Simulation summary

formula, space group, case, method, remark, result, measured
trigonal Ca2In2S5, "P-3m1, trigonal", -0.8% biaxial strain in the (0001) plane, PET-MAD-S 1.6+D3(BJ) (machine-learned potential), -, elastic strain energy 1.005 meV atom⁻¹; mean biaxial stress (tension positive) -0.819 GPa, -
cubic OZn, "F-43m, cubic", +3.38% shear strain between [001] and [110], HSE12, -, computed minimum direct band gap 2.837 eV, "unstrained OZn (zinc blende, F-43m): band gap 3.27 eV"
rhombohedral Cu3O3TeV, "R3m, rhombohedral", -, PET-OMAD-S (machine-learned potential), -, elastic constant C44 31.77 GPa; Poisson's ratio νH in the Hill approximation 0.301; longitudinal sound speed in the polycrystalline material 3.887 km/s; transverse sound velocity vt of the polycrystalline aggregate 2.072 km/s; Debye temperature (elastic) 273.4 K, -
tetragonal CsI3Pb, "I4/mcm, tetragonal", -, GGA-PBEsol, without LO-TO splitting, highest-frequency Γ mode without LO–TO splitting 115 cm-1, -
SrPtGaSn2, Fmm2, -, PET-OMat-S (machine-learned potential), -, volume 24.9 A^3/atom, -
tetragonal AgNi2S4V, "P-42m, tetragonal", +1.2% uniaxial strain along [110], r²SCAN, -, average DOS within approximately ±0.2 eV of the Fermi level 0.521 states/eV per atom; electron spin polarization in an energy window around EF -97.37 %; maximum site-projected spin moment 0.757 μB; elastic strain energy 0.194 meV atom⁻¹; uniaxial tensile stress (negative in compression) 0.320 GPa, -
tetragonal LiO4ScZn2, "I-42m, tetragonal", -, MACE-MPA-0 (machine-learned potential), -, arithmetic mean of the Voigt and Reuss shear moduli 38.98 GPa; VRH Young's modulus 103.6 GPa; elastic constant C11 126.8 GPa; elastic constant C12 85.75 GPa; elastic constant C13 86.20 GPa; elastic constant C33 136.2 GPa, -
Ti6HfAl, P-6m2, +1% biaxial strain in the (0001) plane, r²SCAN, without LO-TO splitting, highest-frequency Γ mode without LO–TO splitting 276 cm-1, -
tetragonal NScZnZr2, "P4/mmm, tetragonal", -, PET-OMat-S (machine-learned potential), without LO-TO splitting, highest-frequency Γ mode without LO–TO splitting 574 cm-1, -
orthorhombic PtSeSn, "Pca21, orthorhombic", -, rev-vdW-DF2, -, computed minimum direct band gap 0.447 eV, -
orthorhombic Ag2CaGeS4, "I222, orthorhombic", -, HISS+SOC, -, computed minimum direct band gap 2.147 eV; hole effective mass mh* harmonically averaged over directions 0.400 m0, -
rock-salt MgSe, Fm-3m, "-3% uniaxial strain along [111], other dimensions held", PET-OMat-S (machine-learned potential), -, elastic strain energy 7.184 meV atom⁻¹; uniaxial tensile stress (negative in compression) -3.695 GPa, -
K2AsOF5, I4mm, -, GGA-PBEsol, -, arithmetic mean of the Voigt and Reuss shear moduli 9.01 GPa; VRH Young's modulus 23.37 GPa; elastic constant C11 33.30 GPa; elastic constant C12 12.45 GPa; elastic constant C13 13.05 GPa; elastic constant C33 28.81 GPa, -
tetragonal AlCa2NaS4, "I-42m, tetragonal", -, HSE, doubtful: it relaxed to a cell whose proportions differ from the given one's by over 8%, lowest zone-center optical phonon frequency (negative if imaginary) 101.0 cm-1, -
hexagonal MoP, -, +2.25% shear strain between [11-20] and [1-100], r²SCAN, -, intrinsic resistivity at 300 K 11.2 uOhm cm, -
TaCo2Cu, P4/mmm, -, DFT-LDA, without LO-TO splitting, highest-frequency Γ mode without LO–TO splitting 288 cm-1, -
monoclinic Br4KRb2Tl, "P2/m, monoclinic", -, r²SCAN, without LO-TO splitting, highest-frequency Γ mode without LO–TO splitting 118 cm-1, -
MoNi, P21/m, -, GGA-PBEsol, -, lowest zone-center optical phonon frequency (negative if imaginary) 116.7 cm-1; λ 0.510; electron mean free path (EMFP) at 300 K 4.375 nm, -
tetragonal Co2NbSi2Ta, "P-4m2, tetragonal", -1.5% biaxial strain in the (001) plane, TASK, -, computed E_gap 1.29 eV, -
orthorhombic Ag4Al, "Immm, orthorhombic", -, PET-MAD-S 1.6 (machine-learned potential), -, arithmetic mean of the Voigt and Reuss shear moduli 19.46 GPa; VRH Young's modulus 54.21 GPa; Poisson's ratio νH in the Hill approximation 0.393; longitudinal sound speed in the polycrystalline material 3.496 km/s; transverse sound velocity vt of the polycrystalline aggregate 1.469 km/s; Debye temperature (elastic) 192.8 K, -
rhombohedral F6MnZn, "R-3, rhombohedral", -, MVS, -, computed E_gap 2.45 eV, -
L12 PtPd3, Pm-3m, -3% biaxial strain in the (001) plane, SCAN, -, average DOS within approximately ±0.2 eV of the Fermi level 1.625 states/eV per atom; elastic strain energy 16.54 meV atom⁻¹; mean biaxial stress (tension positive) -6.536 GPa, -
tetragonal Bi2O2Se, "I4/mmm, tetragonal", +1.5% shear strain between [001] and [110], PBE0, -, computed minimum direct band gap 2.847 eV; elastic strain energy 0.147 meV atom⁻¹; stress in shear 0.173 GPa, -
monoclinic BaLaO6SrTa, "Cm, monoclinic", -, WC, -, CBM effective mass 0.87 m0, -